Within DFT (LDA), Sn3SiC in Ima2, #46 is found to have a density of states within about 0.2 eV of the Fermi level of 0.346 states/eV per atom.